First-principles data

We ran RPBE on r2SCAN geometries on Na diffusing by the vacancy mechanism in Mo₃Al [No. 223] (substituting for Mo, as a complex with a vacant Mo site) (remark: the same calculation in r2SCAN missed its lab check; an upper bound) and found that its E_a for diffusion at constant c_v is 2.31 eV.
We ran r²SCAN on an In atom (bonded to 6 O at 2.05 to 2.27 Å) in non-crystalline In-Zn oxide of metal composition In:Zn = 1:2 (defect-free, melt-quenched sample 6) (remark: such values missed their lab check, which had only other elements; a learned potential made the glass) and found that its QCC C_Q for In-115 is 160 MHz and its quadrupolar asymmetry is 0.63.
We ran r²SCAN on an O vacancy near the Si(001)/SiO₂ boundary (model no. 2) (depth in a-SiO₂ = 5.2 Å, relative to interface 1) (remark: one site in one model; a metastable level in HSE06; the same calculation in HSE06 missed its lab check) and found that its E_t − E_v (+2/+1), Si is 0.18 eV.
When an O atom (bonded to 1 Si at 1.63 Å and 1 Zr at 1.94 Å with an angle of 130°; 3.1 Å from the defect's centre; 2.2 Å into the amorphous SiO2 from the SiO2/Hf0.5Zr0.5O2 interface nearest the channel's lower face) at interstitial H (charge -1; 2.5 Å into the amorphous SiO2 from the SiO2/Hf0.5Zr0.5O2 interface nearest the channel's lower face) in a stack of (001) silicon with Hf₀.₅Zr₀.₅O₂ over an interlayer of SiO₂ is calculated with HSE06 ΔSCF (remark: atoms' shifts narrowly missed their lab check; one small model of the interface; atoms move off their sites), the O 1s core-level shift relative to the same atom in the defect-free structure is 0.05 eV.
When an In atom (bonded to 5 O; 2.70 Å from the defect) at interstitial H (charge -1; as a hydroxyl; nearest metals Zn at 2.1 Å, Zn at 2.3 Å, Zn at 2.4 Å, In at 2.5 Å and In at 2.7 Å) in a-In–Ga–Zn–O with cation ratio In:Ga:Zn = 2:1:3 is calculated with r²SCAN (remark: such values missed their lab check, which had only other elements; a learned potential made the glass; the structure isn't a minimum in HSE06; metals trap two of the electrons, and in HSE06 such forms are almost never as stable as charge +1; includes a lasting rearrangement of the glass), the QCC C_Q for In-115 is 137 MHz and the quadrupolar asymmetry is 0.73.
We ran rev-vdW-DF2 on the band of the symmetric Ru-N stretch of N bonded to two C and two Ru (mixed with the motion of the slab's own bonds; one mode per cell) at the reacting site before the step NMe2* → MeN=CH2* + H* (earlier: NMe2 is adsorbed alone) on clean (0001) surface of ruthenium (slab model with a cell area of 1.0 nm²) (remark: such values missed their lab check in r2SCAN+rVV10) and found that its harmonic wavenumber is 308 cm⁻¹.
We ran PBEsol on the N-decorated Σ7(321)/[-111] STGB in fcc-Ir (solute coverage 1.21 atoms/nm²) (remark: the same calculation in r2SCAN missed its lab check) and found that its minimum segregation energy over all sites, relative to the most stable bulk Ir site (negative if bound) is -1.25 eV.
We ran HSE06 on C_O–N_O in polar orthorhombic HfO₂ [No. 29] (charge 0, spin 1/2, on the O site with 4 Hf at a mean 2.18 Å and the O site with 4 Hf at a mean 2.18 Å, about C1 symmetry, nucleus: N with 1 C at 1.45 Å and 4 Hf at 2.13 to 2.53 Å, part of the defect, 1.45 Å from the atom with the most spin) (remark: the electron may be partly the host's own) and found that its isotropic ¹⁴N hfcc is 2.90 MHz, its axial part b of the ¹⁴N hyperfine interaction (A∥ = a_iso + 2b) is 7.66 MHz, its local spin population from Voronoi analysis is 0.156 electrons, its spin-up minus spin-down s occupation in the atom's PAW sphere is 0.003 electrons and its p-projected spin magnetization within the atom's PAW sphere is 0.087 electrons.
We ran ωB97M-V//r2SCAN+rVV10 on the reaction O-H* + Ti(NMe2)4 → O-Ti(NMe2)3* + HNMe2 (first ligand exchange) on hydroxylated hexagonal La₂O₃(0001) (10.0 OH nm⁻²) (1.20 nm² simulation cell) (remark: not checked against measurements) and found that its E_ads of the unreacted molecule (negative = bound) is -1.30 eV, its E(separated products) − E(separated reactants) is -1.71 eV, its best-site reaction energy including product desorption, from separated reactants to separated products (best of the sites found) is -1.93 eV, its energy of reaction from isolated reactants to adsorbed products, before any product desorbs is -1.96 eV and its desorption energy of the gaseous product is 0.25 eV.
When Si on C's site (charge +1; spin moment 1 μB; 0.4 Å into the 4H-SiC from the interface at the C face (000-1) of 4H-SiC; nearest its centre are Si at 0.0 Å, Si at 2.2 Å and Si at 2.2 Å) in a stack of SiO₂/4H-SiC (polar faces) is calculated with PBEsol on HSE06 geometries (remark: atoms' shifts narrowly missed their lab check; one small model of the interface), the initial-state C 1s BE with the defect minus that without it, for one atom 3.3 Å from the defect center is 0.45 eV.
When CoCl₂ adsorbed on a silicon-terminated CoSi₂(111) slab precovered with 10.8 hydrogen atoms per nm² (periodic surface cell of 1.12 square nanometres) is calculated with rev-vdW-DF2, the total net Bader charge summed over the adsorbate atoms is -1.12 e, the adsorbate-induced work function change is 0.25 eV and the harmonic ν_max of the adsorbate is 284 cm⁻¹.
We ran ωB97X-D3(BJ) on gaseous Co(CO)2(NO)(NH3)⁻ (doublet, in loosely held pieces, anion of: amminedicarbonyl(nitrosyl)cobalt) and found that its Hirshfeld charge on Co is -0.13 e and its Co Hirshfeld spin population is -0.76.
We ran HSE06 on r2SCAN geometries on an O atom (bonded to 1 In and 3 Zn at 1.95 to 2.08 Å) (the higher in coupling of 2 such) in non-crystalline In-Zn oxide of metal composition In:Zn = 1:3 (defect-free, melt-quenched sample 5) (remark: such values missed their lab check; a learned potential made the glass) and found that its oxygen-17 quadrupolar coupling C_Q is 2.21 MHz.
When an O atom (bonded to 4 In; 3.03 Å from the defect) at an O vacancy holding one H (charge -1; as H on metal; the missing O was bonded to 2 In and 2 Zn; nearest metals In at 1.6 Å, In at 2.0 Å, Zn at 2.1 Å, Zn at 3.2 Å and Zn at 3.5 Å) in a-In–Ga–Zn–O with cation ratio In:Ga:Zn = 5:1:3 is calculated with r²SCAN (remark: not checked against measurements; a learned potential made the glass; metals trap two of the electrons, and in HSE06 such forms are almost never as stable as charge +1; without the cell's charged background, about 0.2 eV higher per unit of positive charge; with the core hole its sign may differ), the initial-state O 1s core-level binding energy shift relative to the O average in the defect-free film is 0.32 eV and the O 1s binding energy shift in the initial-state approximation, relative to the same atom without the defect is 0.11 eV.
When a C atom (in CH3Ga; bonded to 3 H and Ga) of reacted GaMe3 (split into CH3Ga (on Ta) and 2 × CH3 (on Ta)) on clean (110) surface of tantalum (areal coverage of 0.81 per square nanometer) is calculated with r2SCAN ΔSCF on r2SCAN+rVV10 geometries (remark: its lab check passed, but had no case like this; other products may be lower; a charge-transfer final state, so the main line may lie higher), the BE(C 1s) relative to the Fermi edge with single-line experimental calibration is 283.67 eV.
We ran r²SCAN on an O atom (bonded to 2 In and 1 Ga; 3.74 Å from the defect) at an O vacancy with one H 4.6 Å away (charge +1; as H on metal; the missing O was bonded to 1 In and 3 Zn; the metals nearest to the vacant site are Zn at 1.9 Å, Zn at 2.3 Å, In at 2.6 Å, Zn at 2.9 Å and Ga at 3.2 Å) in amorphous InGaZnO₄ quenched at 270 K/ps (remark: not checked against measurements; a learned potential made the glass; includes a lasting rearrangement of the glass; without the cell's charged background, about 0.2 eV higher per unit of positive charge; with the core hole its sign may differ) and found that its initial-state O 1s core-level binding energy shift relative to the O average in the defect-free film is -0.58 eV and its O 1s binding energy shift in the initial-state approximation, relative to the same atom without the defect is -0.44 eV.
We ran DD-PBE0 on an O vacancy in amorphous In-Al oxide (In:Al = 2:1) (mean over sites) (remark: a learned potential made the glass; leaves out levels buried in the valence band, so may be too shallow; some of its traps are shallow in r2SCAN, and may ionise in a larger cell) and found that its filled KS defect level referenced to the conduction-band minimum, charge 0 is -1.93 eV.
We ran r²SCAN on an In atom (bonded to 5 O at 2.08 to 2.29 Å) in non-crystalline In-Zn oxide of metal composition In:Zn = 2:1 (defect-free, melt-quenched sample 7) (remark: such values missed their lab check, which had only other elements; a learned potential made the glass) and found that its QCC C_Q for In-115 is -137 MHz and its quadrupolar asymmetry is 0.59.
When the gas-phase reaction Ta(CH₃)₂(NH₂)Cl₂ + NH₃ → Ta(CH₃)(NH₂)₂Cl₂ + CH₄ is calculated with transition-state theory with Eckart tunneling on r2SCAN-D4//ωB97X-D3(BJ) (remark: the same calculation in ωB97M-V missed its lab check on rates), the common logarithm of the high-pressure limiting rate coefficient in cm³ molecule⁻¹ s⁻¹ at 100 °C is -20.2, the common logarithm of the high-pressure limiting rate coefficient in cm³ molecule⁻¹ s⁻¹ at 200 °C is -19.0, the common logarithm of the high-pressure limiting rate coefficient in cm³ molecule⁻¹ s⁻¹ at 300 °C is -18.1 and the common logarithm of the high-pressure limiting rate coefficient in cm³ molecule⁻¹ s⁻¹ at 400 °C is -17.4.
When In on P's site at the In core of the 90° Shockley partial in InP [F-43m] (Burgers vector 1/6⟨112⟩, line along ⟨110⟩, glide plane (111), core structure: glide set, with the double-period reconstruction, one defect per 16.7 Å of line) is calculated with r²SCAN, the nearest-neighbour distance of In in the bulk, charge state 0 is 2.74 Å, the Löwdin atomic charge on In in the bulk (q = 0) is -0.16 e, the Hirshfeld moment on the In atom in the bulk crystal (q = 0) is 0.51 μ_B and the ΔV_rel (bulk, q = 0) is 18.3 Å^3.
We ran r2SCAN on HSE06 geometries on F_O–Hᵢ in hafnon (HfSiO₄) (charge +1, spin 1/2, about C1 symmetry, nucleus: O with 1 Si at 1.64 Å and 2 Hf at 2.14 to 2.27 Å, 2.19 Å from the atom with the most spin) (remark: this charge is never the stable one; the sign means little, as η is near 1) and found that its ¹⁷O NQCC is -2.86 MHz.
We ran HSE06 on r2SCAN geometries on a Ga atom (neighbours O at 1.85, 1.85, 1.86 and 1.87 Å; nearest metal Ga at 3.06 Å; 4.67 Å from the defect) at an O vacancy with one H 2.3 Å away (charge 0; as H on metal; the missing O was bonded to 3 Ga; the metals nearest to the vacant site are Ga at 1.8 Å, Ga at 2.0 Å, Ga at 2.2 Å, Ga at 3.1 Å and Zn at 3.4 Å) in non-crystalline Ga-Zn oxide of metal composition Ga:Zn = 5:1 (remark: not checked against measurements; a learned potential made the glass; this method's Ga and In couplings were 30 to 70% too small in two measured radicals; the isotropic part lacks core polarization; this form is never the stable one in HSE06) and found that its Fermi contact term of the ⁶⁹Ga nucleus is 49.3 MHz, its smallest-magnitude principal value of the ⁶⁹Ga hyperfine tensor is 46.9 MHz, its intermediate-magnitude principal component of the gallium-69 hyperfine interaction is 47.4 MHz and its ⁶⁹Ga hyperfine tensor eigenvalue of greatest magnitude is 53.5 MHz.
We ran HSE06 on the point defect Sr_Al in ordered Ga₀.₂₅Al₀.₇₅P [No. 215] (ordered alloy) (remark: not checked against measurements) and found that its (+/0) CTL above the VBM is 0.19 eV, its (+/0) CTL below the CBM is 2.11 eV, its (0/−) CTL above the VBM is 0.68 eV and its (0/−) CTL below the CBM is 1.63 eV.
When gaseous Fe(CO)4(NMe3) (name: tetracarbonyl(trimethylamine)iron) is calculated with B2GP-PLYP-D3(BJ)//ωB97X-D3(BJ) (remark: not checked against measurements; spin-contaminated; an electronic state is unsure), the vertical electron detachment energy of the weakly bound anionic fragment complex is 2.57 eV.